rev-vdW-DF2 run on Cr adsorbed on free-standing monolayer 1T-SnS2 (remark: the adatom has sunk in, nearly as a split interstitial; not checked against measurements) finished: binding energy of the free neutral atom to the sheet (positive if bound) = 3.70 eV